Calculated properties

| crystal | space group | system | theory | remark | result |
|---|---|---|---|---|---|
| Sr2B2SiO7 | #113 | - | r²SCAN | doubtful | hole conductivity effective mass (directional harmonic mean) 5.086 m_0 |
| BaRhO6I | P312 | at 15 GPa | TASK | doubtful | hole conductivity effective mass (directional harmonic mean) 4.143 m_0 |
| VNbZnO6 | #8 | uniaxial strain ε = -2% along [100] | GGA-PBEsol | - | hole conductivity effective mass (directional harmonic mean) 1.427 m_0; E(ε) − E(0) 1.993 meV per atom; tension-positive uniaxial stress -2.537 GPa |
| monoclinic benzene (C6H6) | - | (001) biaxial strain, ε∥ = +3%, ε⊥ = 0 | mTASK | doubtful | hole conductivity effective mass (directional harmonic mean) 6.027 m_0 |
| rutile SnO2 | #136 | under biaxial strain of +1.5% in the (100) plane | AM05 | - | hole conductivity effective mass (directional harmonic mean) 1.604 m_0; E(ε) − E(0) 4.381 meV per atom; avg. in-plane stress (+ = tension) 3.926 GPa |
| PtHfSr2O6 | #225 | - | r²SCAN | doubtful | hole conductivity effective mass (directional harmonic mean) 1.661 m_0 |
| AlBr2I | #12 | - | r²SCAN | doubtful | hole conductivity effective mass (directional harmonic mean) 1.761 m_0 |
| HfCdN2 | #141 | lattice fixed to that of ZnHfN2 | r²SCAN | - | hole conductivity effective mass (directional harmonic mean) 0.551 m_0; median of the optical transition energies 6.101 eV |
| AgS2TaO7 | #63 | (100) biaxial strain, ε∥ = +1.6%, ε⊥ = 0 | r²SCAN+D3(BJ) | - | hole conductivity effective mass (directional harmonic mean) 3.943 m_0 |
| Mg3Cd3S2Se4 | #156 | uniaxial strain ε = -3% along [11-20] | r²SCAN+rVV10 | - | hole conductivity effective mass (directional harmonic mean) 0.504 m_0 |
| BiS2 | #12 | - | r²SCAN | - | hole conductivity effective mass (directional harmonic mean) 0.333 m_0 |
| NiTaF6 | C2/m | - | rev-vdW-DF2 | doubtful | hole conductivity effective mass (directional harmonic mean) 4.901 m_0 |
| CH3Cl | #14 | - | rVV10 | doubtful: the cells may differ in a second way, such as a distortion that only some of them made, so their differences needn't come from the stated change | hole conductivity effective mass (directional harmonic mean) 3.247 m_0 |
| MoLi4Cs2O6 | #164 | - | LDA+U | - | hole conductivity effective mass (directional harmonic mean) 1.867 m_0 |
| Ga4B2N4AsP | #8 | - | DFT-LDA | - | hole conductivity effective mass (directional harmonic mean) 0.305 m_0 |
| ZnMg5Se3Te3 | #156 | under biaxial strain of -0.75% in the (11-20) plane | BLYP | - | hole conductivity effective mass (directional harmonic mean) 0.383 m_0; E(ε) − E(0) 0.699 meV per atom; avg. in-plane stress (+ = tension) -0.474 GPa |